Computed values

Q: What does PBEsol give for Ge substituting for P in BaNi2P2O8 [R-3] (1 in 8) (remark: not the ground state; doubtful: the moment doesn't fit the electron count, so bands are partly filled on this k-mesh)?
A: The calculated largest spacing between adjacent energy levels near the Fermi level is 0.927 eV and the calculated energy gap between occupied and unoccupied states is 0.000 eV.

Q: What does r²SCAN give for YAgOSe [R-3m]?
A: The formation energy from the elements is -2.11 eV/atom.

Task: estimate the PBEsol result for Co2Pd3 [R-3m].
Answer: isotropic aggregate VS 2.755 km/s and Debye characteristic temperature from elastic data 389.9 K

Task: estimate the PBEsol result for Bi substituting for Ge (site 1 of 2) in Ag4CdGe2S7 [Cc] (1 in 4).
Answer: substitution energy E_sub 1.17 eV

Q: What does HSE06 give for the (100) surface of ZrFe4Si2 [P42/mnm] (3.4 Å film)?
A: The magnetic moment is 1.40 Bohr magnetons per atom.

Q: What does PBEsol give for the V(Ru)^{0} defect in Ca2RuAgO6 [R3] (supercell size: 40 atoms) (remark: doubtful: the moment doesn't fit the electron count, so bands are partly filled on this k-mesh)?
A: The total magnetic moment per cell is 1.49 μB and the maximum local spin moment is 0.237 μB.

Task: estimate the HSE06 result for ScPd2Zn3 [P6/mmm].
Answer: mean density of states in a window of roughly ±0.4 eV centred on EF 0.453 states/eV per atom

Q: What does HISS give for In6Ga2Te3Se5 [P3m1]?
A: The calculated largest spacing between adjacent energy levels near the Fermi level is 0.655 eV and the calculated energy gap between occupied and unoccupied states is 0.655 eV.

Q: What does SevenNet-0 (machine-learned potential) give for SrLiAgAlSe4 [C2]?
A: The formation energy referenced to the I222 phases of SrAg2AlSe4 and SrLi2AlSe4 is -2.095 meV atom⁻¹.

Task: estimate the r²SCAN result for Ag2CuGa2 [I4mm].
Answer: calculated VBM–CBM gap 0.00 eV

Q: What does PBEsol give for Pd2AuGa2 [P4/mbm]?
A: The mean density of states in a window of roughly ±0.4 eV centred on EF is 0.305 states/eV per atom.

Task: estimate the PBEsol+D3 result for Al2Ga4Te3S3 [Cm] (remark: doubtful: it includes the strain energy of another functional's geometry).
Answer: formation energy from the elements -0.53 eV/atom

Q: What does r²SCAN give for HfZr5Sn2Ge [Amm2]?
A: The D_calc is 7.958 g/cm³, the average nearest-neighbor distance is 2.865 Å, the unit-cell parameter a is 3.859 Å, the b-axis lattice constant is 13.32 Å, the unit-cell edge length c is 7.673 Å and the average distance between Hf and its 11 nearest neighbours is 3.119 Å.

Q: What does HSE06 give for LiAl3In2S4Se4 [P-4]?
A: The atomic volume is 24.5 Å³ per atom.

Q: What does LDA give for the Ni8ZnSi2 (001) surface [Immm] (d_slab = 5.3 Å)?
A: The vacuum work function is 5.12 eV.

Task: estimate the PBEsol+D3(BJ)+SOC result for In2Po5 [C2/m] (remark: doubtful: it includes the strain energy of another functional's geometry).
Answer: formation energy from the elements 0.02 eV/atom